Simulation summary

LAK on r2SCAN geometries predicts that an In atom (bonded to 5 O; 3.86 Å from the defect) at an O vacancy (charge +2; the missing O was bonded to 2 Ga and 1 Zn; nearest metals Zn at 2.2 Å, In at 2.5 Å, Ga at 2.7 Å, Ga at 3.0 Å and Zn at 3.2 Å) in amorphous In-Ga-Zn oxide (In:Ga:Zn = 2:3:1) (remark: such values missed their lab check, which had only other elements; a learned potential made the glass) has a C_Q(¹¹⁵In) of 350 MHz. r2SCAN predicts that an In atom (bonded to 6 O and 1 H; to 6 O without the defect; 2.14 Å from the defect) at an O vacancy holding one H (charge +1; as H on metal; the missing O was bonded to 3 In and 1 Ga; nearest metals In at 2.1 Å, Ga at 2.2 Å, In at 2.2 Å, In at 2.5 Å and In at 3.4 Å) in amorphous In-Ga oxide (In:Ga = 3:1) (remark: such values missed their lab check, which had only other elements; a learned potential made the glass) has a C_Q(¹¹⁵In) of 122 MHz and a quadrupolar asymmetry parameter η$_Q$ of 0.76. HSE06 on r2SCAN geometries predicts that an In atom (bonded to 5 O; to 4 O without the defect; 2.58 Å from the defect) at interstitial H (charge -1; as a hydroxyl; nearest metals Zn at 2.5 Å, In at 2.6 Å, In at 2.9 Å, In at 2.9 Å and In at 3.0 Å) in amorphous ternary oxide containing indium and zinc in a mole ratio of 5 to 1 (remark: such values missed their lab check, which had only other elements; a learned potential made the glass; it may ionize in a larger cell; metals trap two of the electrons, and in HSE06 such forms are almost never as stable as charge +1) has a C_Q(¹¹⁵In) of 85 MHz. r2SCAN predicts that an In atom (bonded to 6 O and 1 H; to 5 O without the defect; 2.15 Å from the defect) at interstitial H (charge -1; as H on metal; nearest metals In at 1.8 Å, In at 2.1 Å, Ga at 2.7 Å, In at 3.2 Å and Ga at 3.4 Å) in amorphous ternary oxide containing indium and gallium in a mole ratio of 1 to 1 (remark: such values missed their lab check, which had only other elements; a learned potential made the glass; usually not the lowest form at this charge; includes a lasting rearrangement of the glass) has a C_Q(¹¹⁵In) of 179 MHz and a quadrupolar asymmetry parameter η$_Q$ of 0.69. HSE06 on r2SCAN geometries gives an In atom (bonded to 5 O at 2.08 to 2.19 Å) in amorphous ternary oxide containing indium and zinc in a mole ratio of 2 to 1 (quenched structure 8, no defects) (remark: such values missed their lab check, which had only other elements; a learned potential made the glass) a C_Q(¹¹⁵In) of -173 MHz. HSE06 on r2SCAN geometries predicts that an In atom (bonded to 5 O; to 6 O without the defect; 3.08 Å from the defect) at an O vacancy holding one H (charge +1; as H on metal; the missing O was bonded to 3 Ga; nearest metals Ga at 1.9 Å, Ga at 1.9 Å, Ga at 2.6 Å, In at 3.2 Å and Ga at 3.3 Å) in amorphous In-Ga oxide (In:Ga = 1:2) (remark: such values missed their lab check, which had only other elements; a learned potential made the glass) has a C_Q(¹¹⁵In) of -410 MHz. HSE06 on r2SCAN geometries predicts that an In atom (bonded to 6 O; 3.62 Å from the defect) at interstitial H (charge -1; as H on metal; nearest metals In at 1.8 Å, In at 3.1 Å, In at 3.4 Å, In at 3.5 Å and In at 3.5 Å) in non-crystalline In–Ga–Zn oxide with [In]:[Ga]:[Zn] = 4:1:1 (remark: such values missed their lab check, which had only other elements; a learned potential made the glass; usually not the lowest form at this charge) has a C_Q(¹¹⁵In) of -199 MHz. r2SCAN gives an In atom (bonded to 6 O; 4.00 Å from the defect) at an O vacancy holding one H (charge +1; as H on metal; the missing O was bonded to 1 In and 2 Ga; nearest metals Ga at 2.0 Å, In at 2.1 Å, Ga at 3.0 Å, Ga at 3.1 Å and Ga at 3.6 Å) in amorphous ternary oxide containing indium and gallium in a mole ratio of 1 to 5 (remark: such values missed their lab check, which had only other elements; a learned potential made the glass) a C_Q(¹¹⁵In) of 189 MHz and a quadrupolar asymmetry parameter η$_Q$ of 0.67.